Within RPBE on r2SCAN geometries, the recoil ejection of AlF from the surface of F/Al(100) at a coverage of 0.8 atoms/nm² (kick along the outward normal to the group AlF as a whole with ligands that it shared with its neighbours, which has 8 Al-Al and 1 F-Al bonds to the surface and whose Al lies 1.16 Å below the highest atom, 1.27 nm² cell at 0 K) (remark: the same calculation in r2SCAN missed its lab check on differences between elements' cohesive energies) is found to have a rigid separation energy of neutral AlF from the surface (no atoms relaxed) of 1.93 eV.
Within r2SCAN molecular dynamics, a primary N recoil in gallium nitride GaN (space group P6$_3$mc, No. 186) (wurtzite (B4), 4-fold coordinated by Ga, 192-atom box at 0 K, initial momentum tilted about 3° from [000$\bar{1}$] and 3° from the bond vector toward a neighbor, with the Ga atom 1.9 Å ahead lying 0.1 Å off the recoil axis, one simulation with 74 eV transferred to the struck atom) (remark: the pseudopotentials are a few % off in the closest collision) is found to have a distance of the primary knock-on atom (PKA) from its initial position at 293.17 fs of 5.47 Å, a distance of the primary knock-on atom (PKA) from its initial position at 437.86 fs of 5.94 Å and a distance of the primary knock-on atom (PKA) from its initial position at 657.65 fs of 5.80 Å.
Vacancy-mediated Fe diffusion in tantalum carbide TaC (space group Fm$\bar{3}$m, No. 225) (replacing tantalum, with a tantalum-site vacancy as its partner) was studied in PBEsol on r2SCAN geometries (remark: the same calculation in r2SCAN missed its lab check), where its diffusion activation energy at constant vacancy concentration equals 4.48 eV.
Within a mean-field microkinetic model on rev-vdW-DF2 (worse than guessing on published processes), thermal Ni ALD on Ni(111) with (EtCp)2Ni dosed before NH$_3$ (doses: 10 Pa for 2 s then 100 Pa for 10 s, with 5 s purges) (remark: this model missed its lab check; the model has no sink for the precursor's carbon, so any that stays limits growth; no sign that the precursor is stable; saturation is unsure, as dense layers rebuild the surface; rests on which adsorbates are assumed to crowd each other; the precursor may go on decomposing, so the real window may end far lower; the film may be impure) is found to have a maximum deposition temperature within the ALD window, scanned from 50 to 400 °C of 400 °C.
Within ωB97M-V//ωB97X-D3(BJ), the gas-phase ion-pair formation e⁻ + Pt(CO)3(PMe3) → Pt(CO)3⁻ + PMe3⁺ + e⁻ (remark: not checked against measurements) is found to have an E$_{th}$ (thermochemical, 0 K) of 7.87 eV.
Interstitial Br (Br$_{i}$) in iridium silicide IrSi (space group Pnma, No. 62) (a further low-energy defect structure, host Si dislodged to an off-lattice position by Br taking its site, 6 Ir and 2 Si around the Br atom, which lies 0.14 Å from the closest ideal Si site) was studied in r2SCAN, where its Br vibrational energy ħω (lowest of three modes, frozen host lattice) equals 19 meV, its ħω_2 of Br in the frozen host (ω$_1$ ≤ ω$_2$ ≤ ω$_3$) equals 20 meV and its energy of the highest of the three local vibrational modes of Br in a frozen host lattice equals 23 meV.
Within r2SCAN, a Re atom occupying an Al lattice site (Re$_{Al}$) in α-Al$_2$O$_3$ (space group R$\bar{3}$c, No. 167) (defect charge of -2) (remark: such values missed their lab check, which had only other elements) is found to have an Al 2p XPS binding energy shift from the pristine host (initial-state approximation, one atom 2.5 Å away from the defect center) of -0.98 eV, a mean initial-state Al 2p binding energy shift of 3 atoms at 2.7 Å from the defect centre, relative to the pristine crystal of -0.93 eV, a mean initial-state Al 2p binding energy shift of 2 atoms at 3.3 Å from the defect centre, relative to the pristine crystal of -0.94 eV and an Al 2p XPS binding energy shift from the pristine host (initial-state approximation, one atom 3.5 Å away from the defect center) of -0.97 eV.
The recoil ejection of TiO from the surface of initially bare TiN(100), then modified (N replaced by 2 O: 5.6 per nm²) (kick along the outward normal to the group TiO as a whole with ligands that it shared with its neighbours, which has 3 Ti-N, 2 Ti-O and 1 O-Ti bonds to the surface and whose Ti lies 1.77 Å below the highest atom, 0.71 nm² cell at 0 K, one trajectory after a recoil of 13.95 eV) was studied in r2SCAN molecular dynamics, where its normal component of the TiO kinetic energy after 8.33 fs equals 12.62 eV, its normal component of the TiO kinetic energy after 17.35 fs equals 10.11 eV, its normal component of the TiO kinetic energy after 27.28 fs equals 7.76 eV, its normal component of the TiO kinetic energy after 38.16 fs equals 6.09 eV, its normal component of the TiO kinetic energy after 49.65 fs equals 5.18 eV and its normal component of the TiO kinetic energy after 62.89 fs equals 4.56 eV.
atomic P adlayer on Rh(100) (cell cross-section 1.16 nm^2) was studied in optB88-vdW//rev-vdW-DF2 (remark: a forced packing, past saturation), where its mean reaction energy per adsorbate for forming the adlayer from PH$_3$(g) and H$_2$(g), at 14.6 nm⁻² equals -1.21 eV and its mean reaction energy per adsorbate for forming the adlayer from PH$_3$(g) and H$_2$(g), at 16.3 nm⁻² equals -0.99 eV.
Within HSE06 on r2SCAN+rVV10 geometries, polar orthorhombic (Pca21) ZrO2 with Zn on 3.12% of the cation sites and compensating vacancies on 1.56% of the O sites ((111) film at +2% biaxial strain, one quasi-random Zr31ZnO63 cell, uniform polarization reversal with oxygen crossing the cation planes, through Pbcm) (remark: not checked against measurements) is found to have a polarization reversal barrier of 167.8 meV per formula unit.
Within DD-RSH-CAM, interstitial Co in HfO2 (space group Pca21) (remark: a lower state may be missing; less sure for a partly filled d or f shell; this method missed its lab check) is found to have a (-/2-) CTL above the VBM of 6.44 eV and a (-/2-) CTL below the CBM of 0.68 eV.
Within HSE06-D3(BJ)//r2SCAN+rVV10, the reaction O-Al(iBu)2* + H → O-Al(iBu)* + isobutane (ligand's removal by a hydrogen atom; following O-H* + Al(iBu)3 → O-Al(iBu)2* + isobutane; the grafted Al is bonded to one O and one OH of the surface) on α-cristobalite SiO2(101) with 4.9 single silanols per nm² (1.63 nm² cell) (remark: not checked against measurements) is found to have a reaction energy from separated reactants to separated products of -0.80 eV, a reaction energy from isolated reactants to adsorbed products (before desorption) of -1.12 eV and a ΔE$_{des}$ (gaseous product) of 0.32 eV.
Within optB88-vdW//rev-vdW-DF2, the reaction Ti(N(CH3)2)2(Cp)* → Ti(N(CH3)2)(Cp)* + N(CH3)2* on Si/Ti-terminated C54-TiSi2(131) (axes a < b < c) (remark: the same calculation in rev-vdW-DF2 missed its lab check; no saddle was found on the path) is found to have a proposed-path barrier height above the adsorbed initial state of 0.13 eV.
An O atom (bonded to 2 Ga and 1 Zn; 2.93 Å from the defect) at an O vacancy (charge +2; the missing O was bonded to 2 Ga and 1 Zn; nearest metals Zn at 2.1 Å, Ga at 2.3 Å, Ga at 2.9 Å, Ga at 3.0 Å and Zn at 3.7 Å) in amorphous 1:2:1 indium-gallium-zinc oxide was studied in r2SCAN (remark: not checked against measurements; a learned potential made the glass; without the cell's charged background, about 0.2 eV higher per unit of positive charge; with the core hole its sign may differ), where its initial-state O 1s core-level binding energy shift relative to the O average in the defect-free film equals -0.45 eV and its O 1s BE shift (initial state only, same atom, defective minus pristine) equals -0.25 eV.
Within DD-RSH-CAM, interstitial Fe (Fe$_{i}$) in Y$_3$Al$_5$O$_{12}$ garnet (remark: a lower state may be missing; the carriers may be the host's own; a charge may not be stable; a further charge may be stable; this method missed its lab check) is found to have a highest stable defect charge state of 4 e.
the surface step H$_2$O* + I* → HI* + OH* on the (111) face of platinum was studied in harmonic transition-state theory on RPBE//rev-vdW-DF2 (remark: probably too high; no saddle, and the path may rise further), where its log₁₀(k$_1$/s⁻¹), forward step, per site with θ = 1 for each adsorbed reactant, T = 200 °C equals -9.3, its log₁₀(k$_1$/s⁻¹), forward step, per site with θ = 1 for each adsorbed reactant, T = 300 °C equals -5.5 and its log₁₀(k$_1$/s⁻¹), forward step, per site with θ = 1 for each adsorbed reactant, T = 400 °C equals -2.7.
Within r2SCAN + defect scattering theory, one excess Sn atom in cobalt silicide CoSi$_2$ (space group Fm$\bar{3}$m, No. 225) (on a Si site, having kicked out the Si atom) (remark: not checked against measurements; less reliable, as a host atom has left its site) is found to have a residual resistivity increase per at.% of defects, dilute limit of 17.6 μΩ cm per at.%.
A Ca-site vacancy (V$_{Ca}$) in cubic CaF$_2$ (total magnetic moment 0 μB for q = 0 and 1 μB for q = -1) was studied in r2SCAN (remark: from an extrapolated curve; such values missed their lab check), where its reorganisation energy λ for q = 0, starting at the q = -1 equilibrium geometry equals 1.46 eV.
Within RPBE//rev-vdW-DF2, the H$_2$O* + Cl* → HCl* + OH* step on Ni/Si-terminated NiSi(010) in the b < a < c axis setting (remark: not checked against measurements) is found to have a ΔE$_r$ (each adsorbed species calculated separately) of 0.42 eV.
Within r2SCAN, TaAl$_3$ intermetallic (space group I4/mmm, No. 139) (D0_22, uniaxial-strain loading perpendicular to (110), no lateral relaxation) (remark: not checked against measurements) is found to have a theoretical strength in uniaxial strain, taken at the first true-stress peak of 27.6 GPa, a nominal tensile strain at the stress maximum of 21 % and a theoretical strength as a fraction of the constrained modulus of 0.082.
The band of the Al-N stretch of NH2 bonded to Al (one mode per cell) at the reacting site after the step N-H* + Hf(NEtMe)4 → N-Hf(NEtMe)3* + HNEtMe on AlN(10$\bar{1}$0) fully covered with Al–NH$_2$ and N–H groups (one adsorbate per top-layer Al or N) (supercell cross-section 0.9 nm²) was studied in r2SCAN+rVV10 (remark: not checked against measurements; noisy force constants; the product may have lower forms), where its out-of-plane IR intensity per cell equals 12 km/mol.
Within r2SCAN, an In atom (bonded to 7 O; to 6 O without the defect; 3.19 Å from the defect) at an O vacancy with one H 3.7 Å away (charge -1; as H on metal; the missing O was bonded to 3 In; the metals nearest to the vacant site are In at 1.9 Å, In at 2.0 Å, In at 2.4 Å, In at 2.7 Å and Zn at 4.0 Å) in amorphous ternary oxide containing indium and zinc in a mole ratio of 5 to 1 (remark: such values missed their lab check, which had only other elements; a learned potential made the glass; the structure isn't a minimum in HSE06; it may ionize in a larger cell; metals trap two of the electrons, and in HSE06 such forms are almost never as stable as charge +1) is found to have a C_Q(¹¹⁵In) of 214 MHz and an EFG tensor asymmetry of 0.54.
Within HSE06, a Cr–Au defect pair (Cr$_{i}$–Au$_{Si}$) in c-Si (charge 0, spin 3/2, about C3v symmetry, nucleus: Au with 4 Si at 2.32 to 2.50 Å and 1 Cr at 2.61 Å, part of the defect, 2.61 Å from the atom with the most spin) (remark: transition-metal guests' couplings missed their lab check; may be spin-contaminated; sensitive to the k-mesh; the orbital term is left out, and may be large) is found to have a ¹⁹⁷Au principal hyperfine coupling constant of smallest magnitude of 17.0 MHz, an intermediate-magnitude principal value of the ¹⁹⁷Au hyperfine tensor of 17.0 MHz, a principal component of the ¹⁹⁷Au HFC tensor with the largest absolute value of 28.2 MHz and a core-polarisation part of the ¹⁹⁷Au Fermi-contact coupling of 1.03 MHz.
Within r2SCAN+rVV10, the reaction Te (adatom) + As (top layer) → Te (top layer) + As (adatom) (incorporation of an adatom) on clean Si(001)-2×1 terminated by a monolayer of As (periodic surface cell, 2.36 nm²) is found to have a mean bond length ⟨d(Te–host)⟩ in the adatom configuration of 2.59 Å and an average Te–substrate bond length for Te incorporated in the top layer of 2.61 Å.